DFT results

formula & space group & case & method & result \\
\hline
wurtz-stannite Li2CdGeS4 & - & - & r²SCAN+rVV10, averaged at 300 K & mean hole mass 1.54 mₑ \\
ZrFe3Si2 & P6/mmm & temperature: 300 & self-consistent phonons (a learned potential corrected by r²SCAN, on DFT's structure as the potential relaxed it when warm) & lowest static frequency in the superlattice at 300 K by SCPH in a potential corrected to r2SCAN 70 cm⁻¹; static frequency of the softest mode that doubles the cell at 300 K by SCPH in a potential corrected to r2SCAN 81 cm⁻¹; static frequency of the lowest optical mode at Γ at 300 K by SCPH in a potential corrected to r2SCAN 93 cm⁻¹; anharmonicity σ, with zero-point motion, at 300 K by SCPH in a potential corrected to r2SCAN 0.13; volume at 300 K by SCPH in a potential corrected to r2SCAN 13.68 Å³ per atom; vibrational free energy at 300 K by SCPH in a potential corrected to r2SCAN 12.2 meV per atom \\
ordered Zr0.25Ti0.75N & Cmmm, orthorhombic & - & linear response in r²SCAN & electron-phonon coupling λ 0.84 \\
Ba2Bi2O5 & P21/c & - & a fit to the RPA's screening (on r²SCAN's bands) & inverse range of the screening 1.31 Å⁻¹ \\
As4 Cd1 Ga4 Se1 & R3m, rhombohedral & - & r²SCAN+rVV10 & lattice thermal conductivity along a at 300 K by the Boltzmann equation in r2SCAN 13.97 W/(m K); lattice thermal conductivity along b at 300 K by the Boltzmann equation in r2SCAN 13.97 W/(m K); lattice thermal conductivity along c at 300 K by the Boltzmann equation in r2SCAN 5.10 W/(m K); free path beyond which half of the heat is carried at 300 K by the Boltzmann equation in r2SCAN 52.0 nm; mean lattice thermal conductivity with one isotope of each element at 300 K by the Boltzmann equation in r2SCAN 11.22 W/(m K); share of the heat-carrying phonons' scattering that is by four-phonon collisions at 300 K by the Boltzmann equation in r2SCAN 14.6 % \\
gugiaite (Ca2BeSi2O7) & - & - & r²SCAN, for one domain at 0 K & size of the longitudinal piezoelectric coefficient d along c 0.0 pC/N \\
Cu2 Sc1 Te4 Y1 & P3m1, trigonal & - & r²SCAN+rVV10 & volume 26.6 Å³ per atom \\
O4 Rb1 Sc1 Sn1 & C2/m, monoclinic & - & HSE & computed band gap 4.53 eV \\